When the elementary step *Si3H8 → *SiH3SiH2SiH2 + *H on the Si/Ti-terminated (131) facet of TiSi2 (C54 structure, a < b < c) is calculated with r²SCAN+rVV10//rev-vdW-DF2 (remark: not checked against measurements; a bond is so stretched that an adsorbate may be little more than its pieces), the reaction energy at infinite separation of the adsorbed species is -0.50 eV. When the reaction OH* + phenol → OPh* + H2O on methylated amorphous SiO2 as a model for SiOCH, with 2.8 Si–CH3 nm⁻² and 1.4 OH nm⁻² (1.45 nm² cell) is calculated with ωB97M-V//r²SCAN+rVV10 (remark: not checked against measurements; one patch of a glass that a learned potential made; the slab may have a lower form), the reaction energy before product desorption, relative to the separated reactants is -0.67 eV, the E(separated products) − E(separated reactants) is -0.38 eV and the by-product desorption energy is 0.29 eV. When the loss of one I atom from adsorbed SiClI to the Co/Si-terminated CoSi(100) surface, leaving SiCl* and I* is calculated with optB88-vdW//rev-vdW-DF2 (remark: not checked against measurements), the reaction energy at infinite separation of the adsorbed species is 0.03 eV. When the reaction Ru(hfac)2* + H* → Ru(hfac)* + Hhfac* on Ru(0001) (Hhfac: hexafluoroacetylacetone (enol), hfac: hexafluoroacetylacetonate) is calculated with RPBE//rev-vdW-DF2 (remark: this method puts whole depositions too far uphill), the reaction energy at infinite separation of the adsorbed species is 0.50 eV.